formula & symmetry & functional & remark & formation energy per atom [eV/atom] \\
\hline
Pt2AgCu3 & Pm & RPBE & - & -0.1 \\
ReTcO$_6$ & P4/mmm & optB88-vdW & - & -1.8 \\
LuGa$_2$AlO$_6$ & R3 & PBE & - & -2.5 \\
ordered Sn$_{0.75}$Si$_{0.25}$O$_2$ & Cmmm & rSCAN & doubtful: it includes the strain energy of another functional's geometry & -2.0 \\
FeCuSi2 & Pmn21 & LDA & doubtful: it includes the strain energy of another functional's geometry & -0.2 \\
ThPd$_2$Ge$_2$ & I4/mmm & PBEsol & - & -0.9 \\
Co4C2AsCl & P-6m2 & r2SCAN & - & 0.2 \\
ordered MoS$_{0.25}$Se$_{1.25}$Te$_{0.5}$ & Pm & PBE+D3(BJ) & - & -0.6 \\